crystal; space group; system; functional; atomic spin population (Voronoi partitioning) [electrons]
monoclinic HfO2; P21/c; F on O's site next to Sc on Hf's site, charge +1, spin 1/2, on the O site with 3 Hf at a mean 2.08 Å, about C1 symmetry, nucleus: Hf with 7 O at 2.04 to 2.23 Å, 2.17 Å from the atom with the most spin; r²SCAN on HSE06 geometries; -0.015
4H-SiC; P63mc; Cl on C's site next to vanadium (V, which isn't a vacancy) on Si's site, 4H polytype, charge +3, spin 1/2, on the quasi-cubic site of C and the quasi-cubic site of Si, about Cs symmetry, nucleus: Si with 4 C at 1.85 to 1.94 Å and 1 V at 2.62 Å, 2.62 Å from the atom with the most spin, mean of 2 alike; r²SCAN on HSE06 geometries; 0.014